[r²SCAN+rVV10] β-Si3N4(0001) with 6.0 NH2/nm² and 6.0 NH/nm², band of the symmetric N-H stretch of weakly hydrogen-bonded NH2 bonded to Hf and Si (one mode per cell) at the reacting site after the step N-H* + Hf(OMe)4 → N-Hf(OMe)3* + MeOH, 1.5 nm² cell (remark: such values missed their lab check in r2SCAN+rVV10; the product may have lower forms): band position (harmonic approximation) = 3482 1/cm, ν̃_harm with H replaced by ²H = 2518 1/cm
[DFT (r2SCAN)] alpha-Al2O3 (R-3c), H-H pair (H_i–H_i), charge 0, Ci symmetry, local vibrational mode: the 3rd highest of 5, a hindered rotation of H2, far from harmonic: harmonic wavenumber ν̃ = 1253 1/cm, harmonic wavenumber with deuterium substituted for both of the defect's hydrogen atoms = 898 1/cm
[r²SCAN+rVV10] clean Si(001)-2×1, band of the symmetric Si-H stretch of SiH2 bonded to two Ge (one mode per cell) at the reacting site after the step SiH2(g) → SiH2* (at neighbouring atoms of two dimers in one row (bare Ge and bare Ge)), 2.4 nm² cell (remark: the product may have lower forms): band position (harmonic approximation) = 2154 1/cm, Morse-corrected vibrational frequency = 2074 1/cm, ν̃_harm with H replaced by ²H = 1541 1/cm
[r²SCAN+rVV10] (101) surface of α-cristobalite SiO2 with 4.9 Q³ silanols/nm², band of the symmetric N-C stretch of CH3 bonded to N (mixed with the rock of CH3 bonded to N; 2 modes per cell) at the reacting site before the step O-Hf(C5H5)(NMe2)2* → O-HfH(C5H5)(NMe2)* + MeN=CH2 (earlier: HfCp(NMe2)3 binds at O-H and loses NMe2 as HNMe2), 1.6 nm² cell (remark: such values missed their lab check in r2SCAN+rVV10): ω_harm (intensity-weighted mean) = 947 1/cm, ν̃_harm with H replaced by ²H = 833 1/cm